{"compound": "Fr2SbCl5", "space_group": "I4mm, no. 107", "method": "r2SCAN+rVV10 shifted to the HSE06 gap", "refractive index at 589 nm (across c)": 1.90, "refractive index at 589 nm (along c)": 1.77}
{"compound": "C9H12N2O4", "space_group": "P21, no. 4", "method": "r2SCAN+rVV10 shifted to the HSE06 gap", "refractive index at 589 nm (at 23° from c)": 1.77, "refractive index at 589 nm (along b)": 1.82, "refractive index at 589 nm (at 27° from a)": 1.87}